## indium(I) sulfide in Cmcm
vdW-DF-C09 results
remark: without LO-TO splitting
highest zone-center phonon frequency: 161 cm⁻¹

## MgCu2GeSeTe3 in Cm
LDA results
remark: doubtful: the gap is so narrow that the bands may be crossed or inverted
calculated band gap: 0.05 eV

## CdInGaSe<sub>2</sub>Te<sub>2</sub> in C2, -2.4% [001] uniaxial strain
TASK results
calculated smallest direct gap: 2.054 eV

## VRuIr<sub>6</sub> in P4/mmm
PBEsol results
bulk modulus: 365 GPa